Calculations on an O atom (bonded to 1 In and 2 Ga; 2.90 Å from the defect) at an O vacancy (charge 0; the missing O was bonded to 1 In, 2 Ga and 1 Zn; nearest metals Ga at 1.6 Å, In at 2.1 Å, Ga at 2.2 Å, Zn at 2.5 Å and Ga at 2.9 Å) in low-density amorphous InGaZnO4 (4.75 g/cm³) with r2SCAN (remark: such values missed their lab check; a learned potential made the glass) yield a C_Q(¹⁷O) of 5.69 MHz and an EFG asymmetry parameter η of 0.15.
Calculations on an O atom (bonded to 1 In, 1 Ga and 2 Zn; 3.74 Å from the defect) at interstitial H (charge -1; as a hydroxyl; nearest metals Ga at 2.4 Å, In at 2.4 Å, Zn at 2.5 Å, Zn at 2.7 Å and In at 3.1 Å) in amorphous In-Ga-Zn oxide (In:Ga:Zn = 2:2:1) with r2SCAN (remark: such values missed their lab check; a learned potential made the glass; metals trap two of the electrons, and in HSE06 such forms are almost never as stable as charge +1; includes a lasting rearrangement of the glass) yield a C_Q(¹⁷O) of -3.51 MHz and an EFG asymmetry parameter η of 0.76.
Calculations on an O atom (bonded to 3 Ga; 2.56 Å from the defect) at interstitial H (charge +1; as a hydroxyl; nearest metals Ga at 2.2 Å, Ga at 2.3 Å, Ga at 2.6 Å, Ga at 2.9 Å and Ga at 2.9 Å) in amorphous Ga2O3 with r2SCAN (remark: such values missed their lab check; a learned potential made the glass; includes a lasting rearrangement of the glass) yield a C_Q(¹⁷O) of 5.07 MHz and an EFG asymmetry parameter η of 0.79.